First-principles data

| crystal | case | functional | result |
|---|---|---|---|
| gaseous PCl2(NHMe)⁺ | doublet, cation of: dichloro(methylamino)phosphine | ωB97X-D3(BJ) | P-Cl distance (center to ligand) 1.966 Å; P-N distance 1.624 Å; Cl-P-Cl angle 111 degrees; smallest Cl-P-N angle 107 degrees; largest Cl-P-N angle 109 degrees |
| gaseous PCl3 | name: phosphorus trichloride | ωB97X-D3(BJ) | P-Cl distance (center to ligand) 2.039 Å; Cl-P-Cl angle 100 degrees |